[GGA-PBEsol] Hg2ZnO3 [Cmc21], (100) surface, 15.8 Å film (remark: doubtful: the gap is so narrow that the bands may be crossed or inverted): calculated E_gap = 0.08 eV
[HISS] ordered Cd0.75Hg0.25Se0.25Te0.75 [#8], (010) face, film 9.1 angstroms in thickness: calculated E_gap = 2.13 eV
[HSE] ZrAu [P4/nmm]: calculated E_gap = 0.00 eV
[RS-DDH] Cs2Rb2K4Pd3PtTe8 [#1]: calculated E_gap = 1.32 eV